Simulation summary

Cr3Al4Ga4 (Cm)
functional: r²SCAN
density: 5.961 g/cm³
mean distance to the nearest neighbour: 2.536 Å
lattice constant a: 8.947 Å
lattice constant b: 3.518 Å
lattice constant c: 9.781 Å
β of the conventional cell: 100.8 °

Ru7Co (Fm-3m), +0.8% biaxial strain in the (001) plane
functional: r²SCAN
density: 11.97 g/cm³
mean distance to the nearest neighbour: 2.652 Å
shortest distance from Ru to its first shell of neighbours: 2.652 Å
longest distance from Ru to its first shell of neighbours: 2.672 Å
strain normal to the (001) plane: -0.690 %